First-principles data

Q: What does r2SCAN+rVV10 give for SF6 adsorbed on bare β-Ga2O3(010) (coverage 0.73 per nm², intact) (remark: the surface is metastable, as it has a lower form)?
A: The shortest bond from adsorbate F to surface Ga is 2.46 Å and the largest change in S-F bond length on adsorption is 0.031 Å.